Calculated properties

Nb_Ti in TiSi₂(131) (C54 phase, Si/Ti termination, site depth 0.6 Å), a < b < c setting by RPBE on rescaled rev-vdW-DF2 geometries (remark: the same calculation in rev-vdW-DF2 missed its lab check on pure metals) -> substitution energy of Nb for Ti relative to bulk Nb and bulk Ti 0.02 eV, segregation energy relative to the equivalent site 4.6 Å below the surface (negative if this site is favored) 0.09 eV
one Sc_Si substitutional defect in the outermost atomic plane of the MnP-structured RhSi(011) surface with Si termination, unit cell with b < a < c by BEEF-vdW on rescaled rev-vdW-DF2 geometries (remark: the same calculation in rev-vdW-DF2 missed its lab check on pure metals) -> substitution energy of Sc for Si relative to bulk Sc and bulk Si -0.37 eV, segregation energy relative to the equivalent site 4.2 Å below the surface (negative if this site is favored) -1.30 eV
Ag in place of one Ti atom 4.5 Å below the Ti(0001) surface by BEEF-vdW on rescaled rev-vdW-DF2 geometries (remark: the same calculation in rev-vdW-DF2 missed its lab check on pure metals; magnetic, but relaxed without spin) -> substitution energy of Ag for Ti relative to bulk Ag and bulk Ti 0.33 eV
iridium incorporated at one Si lattice site 2.5 Å beneath the Si-terminated (112) surface of MoSi₂ (tetragonal) by RPBE on rescaled rev-vdW-DF2 geometries (remark: the same calculation in rev-vdW-DF2 missed its lab check on pure metals) -> substitution energy of Ir for Si relative to bulk Ir and bulk Si 1.72 eV, segregation energy relative to the equivalent site 4.4 Å below the surface (negative if this site is favored) -0.84 eV
Nb substituting for one Al atom in the top layer of Al/Ru-terminated RuAl(110) by rev-vdW-DF2 (remark: this method missed its lab check on pure metals) -> substitution energy of Nb for Al relative to bulk Nb and bulk Al 0.13 eV, segregation energy relative to the equivalent site 4.2 Å below the surface (negative if this site is favored) 0.32 eV
substitutional hafnium on an ruthenium site in a-Ru₅₀Ti₅₀, averaged over the different sites by RPBE on r2SCAN geometries (remark: not checked against measurements; a learned potential made the glass) -> substitution energy with bulk Hf and bulk Ru as reference states 0.57 eV
Pt_Si defect 0.7 Å beneath the Si/Ti-terminated (210) surface of TiSi, axes b < c < a by rev-vdW-DF2 (remark: this method missed its lab check on pure metals) -> substitution energy of Pt for Si relative to bulk Pt and bulk Si 0.14 eV, segregation energy relative to the equivalent site 5.0 Å below the surface (negative if this site is favored) -0.33 eV
substitutional magnesium on an niobium site in a-Ni₆₀Nb₄₀, averaged over the different sites by r2SCAN meta-GGA (remark: not checked against measurements; a learned potential made the glass; only 2 sites gave a value) -> substitution energy with bulk Mg and bulk Nb as reference states 0.40 eV
Zr substituting for one W atom at a depth of 1.2 Å in Si-terminated tetragonal WSi₂(112) by BEEF-vdW on rescaled rev-vdW-DF2 geometries (remark: the same calculation in rev-vdW-DF2 missed its lab check on pure metals) -> substitution energy of Zr for W relative to bulk Zr and bulk W -0.34 eV, segregation energy relative to the equivalent site 5.1 Å below the surface (negative if this site is favored) -0.76 eV
substitutional yttrium on an copper site in a-Cu₅₀Ta₅₀, averaged over the different sites by r2SCAN meta-GGA (remark: not checked against measurements; a learned potential made the glass; only 2 sites gave a value) -> substitution energy with bulk Y and bulk Cu as reference states 1.60 eV
Rh_Si in CoSi(100) (Co/Si-terminated, site depth 3.0 Å) by RPBE on rescaled rev-vdW-DF2 geometries (remark: the same calculation in rev-vdW-DF2 missed its lab check on pure metals; the clean slab may be magnetic) -> substitution energy of Rh for Si relative to bulk Rh and bulk Si 2.03 eV
Rh in place of one Si atom 3.5 Å below the Ni-terminated δ-Ni2Si(100) surface, axes b < a < c by BEEF-vdW on rescaled rev-vdW-DF2 geometries (remark: the same calculation in rev-vdW-DF2 missed its lab check on pure metals; the clean slab may be magnetic) -> substitution energy of Rh for Si relative to bulk Rh and bulk Si 2.43 eV
Ir_Mo in Mo₃Si(110) (Si-terminated, site depth 4.1 Å) by BEEF-vdW on rescaled rev-vdW-DF2 geometries (remark: the same calculation in rev-vdW-DF2 missed its lab check on pure metals) -> substitution energy of Ir for Mo relative to bulk Ir and bulk Mo 0.71 eV
In in place of one N atom 0.8 Å below the N-terminated ε-TaN(10-11) surface, In relaxes off the site by rev-vdW-DF2 (remark: this method missed its lab check on pure metals) -> N→In substitution energy, In from gaseous InH₃ minus 3/2 H₂, N to gaseous NH₃ minus 3/2 H₂ -0.55 eV
substitutional N on one Sc site 2.6 Å below the Sc-terminated ScSi(010) surface, lattice parameters c < a < b, N relaxed off-site by BEEF-vdW on rescaled rev-vdW-DF2 geometries (remark: the same calculation in rev-vdW-DF2 missed its lab check on pure metals) -> E_subst for N replacing Sc, with μ(N) = E(NH₃, gas) − (3/2)E(H₂, gas) and μ(Sc) = E(solid Sc) per atom 3.47 eV
substitutional Ir on one Al site 5.4 Å below the Al-terminated Al₃Ti(110) surface by BEEF-vdW on rescaled rev-vdW-DF2 geometries (remark: the same calculation in rev-vdW-DF2 missed its lab check on pure metals) -> substitution energy of Ir for Al relative to bulk Ir and bulk Al -0.41 eV
Mg on W's site in amorphous Ru46W28N26, mean over sites by r2SCAN meta-GGA (remark: not checked against measurements; a learned potential made the glass; only 2 sites gave a value) -> substitution energy with bulk Mg and bulk W as reference states -0.19 eV
Ag substituting for one Ti atom 4.2 Å below the (100) surface of TiN by r2SCAN+rVV10 on rescaled rev-vdW-DF2 geometries (remark: the same calculation in rev-vdW-DF2 missed its lab check on pure metals) -> substitution energy of Ag for Ti relative to bulk Ag and bulk Ti 6.80 eV
substitutional palladium on an tantalum site in a-Ta₄₀W₃₅Si₂₅, averaged over the different sites by RPBE on r2SCAN geometries (remark: not checked against measurements; a learned potential made the glass; only 2 sites gave a value) -> substitution energy with bulk Pd and bulk Ta as reference states 0.18 eV
Ag in place of one Si atom in the top plane of the Si/Ti-terminated Ti5Si3(0001) surface, Ag relaxes off the site by BEEF-vdW on rescaled rev-vdW-DF2 geometries (remark: the same calculation in rev-vdW-DF2 missed its lab check on pure metals) -> substitution energy of Ag for Si relative to bulk Ag and bulk Si 1.63 eV, segregation energy relative to the equivalent site 5.1 Å below the surface (negative if this site is favored) -1.44 eV
Ru(101̄1) with one Ru atom 0.3 Å below the surface replaced by Ga by BEEF-vdW on rescaled rev-vdW-DF2 geometries (remark: the same calculation in rev-vdW-DF2 missed its lab check on pure metals) -> E_subst for Ga replacing Ru, with μ(Ga) = E(GaH₃, gas) − (3/2)E(H₂, gas) and μ(Ru) = E(solid Ru) per atom -2.71 eV, segregation energy relative to the equivalent site 4.4 Å below the surface (negative if this site is favored) -1.27 eV
substitutional antimony on an titanium site in a-TiB₂, averaged over the different sites by PBEsol on r2SCAN geometries (remark: not checked against measurements; a learned potential made the glass) -> substitution energy with bulk Sb and bulk Ti as reference states 4.75 eV
Sn on Nb's site in amorphous NbN, mean over sites by PBEsol on r2SCAN geometries (remark: not checked against measurements; a learned potential made the glass) -> substitution energy with bulk Sn and bulk Nb as reference states 3.75 eV
Zr_Ta in TaSi₂(101̄2) (Si-terminated, site depth 4.2 Å) by BEEF-vdW on rescaled rev-vdW-DF2 geometries (remark: the same calculation in rev-vdW-DF2 missed its lab check on pure metals) -> substitution energy of Zr for Ta relative to bulk Zr and bulk Ta -0.02 eV
Pd(111) with one Pd atom 2.3 Å below the surface replaced by H, H at the side of the vacancy, vacancy formation included by r2SCAN+rVV10 on rescaled rev-vdW-DF2 geometries (remark: the same calculation in rev-vdW-DF2 missed its lab check on pure metals) -> substitutional energy of H in place of Pd (H from ½ H₂ gas, Pd to bulk Pd) 0.75 eV, segregation energy relative to the equivalent site 4.5 Å below the surface (negative if this site is favored) -0.16 eV
In on W's site in amorphous W2C, mean over sites by PBEsol on r2SCAN geometries (remark: not checked against measurements; a learned potential made the glass) -> substitution energy with bulk In and bulk W as reference states 1.92 eV
substitutional hafnium on an tantalum site in a-Ta₅₀Si₂₀N₃₀, averaged over the different sites by PBEsol on r2SCAN geometries (remark: not checked against measurements; a learned potential made the glass) -> substitution energy with bulk Hf and bulk Ta as reference states -0.71 eV
Li on Zr's site in amorphous Ru50Zr50, mean over sites by PBEsol on r2SCAN geometries (remark: not checked against measurements; a learned potential made the glass; only 1 site gave a value) -> substitution energy with bulk Li and bulk Zr as reference states 1.74 eV
S_Si in CoSi₂(110) (Co/Si-terminated, site depth 1.9 Å) by r2SCAN+rVV10 on rescaled rev-vdW-DF2 geometries (remark: the same calculation in rev-vdW-DF2 missed its lab check on pure metals) -> substitutional formation energy E_f (μ_S from gaseous H₂S minus H₂, μ_Si from bulk solid Si) 1.06 eV, segregation energy relative to the equivalent site 3.8 Å below the surface (negative if this site is favored) 0.14 eV
Sn substituting for one Si atom in the top layer of the Ni/Si-terminated NiSi(010) surface, unit cell with b < a < c by RPBE on rescaled rev-vdW-DF2 geometries (remark: the same calculation in rev-vdW-DF2 missed its lab check on pure metals) -> substitution energy referenced to solid α-Sn and solid Si -0.43 eV, segregation energy relative to the equivalent site 5.0 Å below the surface (negative if this site is favored) -1.83 eV
Ge on Ta's site in amorphous Cu50Ta50, mean over sites by RPBE on r2SCAN geometries (remark: not checked against measurements; a learned potential made the glass; only 2 sites gave a value) -> substitution energy with bulk Ge and bulk Ta as reference states -0.23 eV
single Hf-for-Mo substitution in the uppermost atomic plane of Mo(111) by BEEF-vdW on rescaled rev-vdW-DF2 geometries (remark: the same calculation in rev-vdW-DF2 missed its lab check on pure metals) -> substitution energy of Hf for Mo relative to bulk Hf and bulk Mo -0.72 eV, segregation energy relative to the equivalent site 5.2 Å below the surface (negative if this site is favored) -0.59 eV